Computed values

* Ba3Ti2SnO9 [P4/mmm], at 12 GPa: optB88-vdW average electron effective mass 0.62 m₀